{"compound": "rhombohedral Sn₃Si₅", "space_group": "R3", "method": "SevenNet-0 (machine-learned potential)", "arithmetic mean of the Voigt and Reuss shear moduli [GPa]": 11.58, "E_VRH [GPa]": 32.13, "C11 [GPa]": 59.31, "C12 [GPa]": 37.47, "C13 [GPa]": 41.14, "C33 [GPa]": 74.05}
{"compound": "ilmenite-type ZnSnO3", "space_group": "R-3", "method": "rigid-ion Morse (force field)", "arithmetic mean of the Voigt and Reuss shear moduli [GPa]": 58.55, "E_VRH [GPa]": 155.3, "C11 [GPa]": 289.8, "C12 [GPa]": 114.2, "C13 [GPa]": 78.78, "C33 [GPa]": 232.1}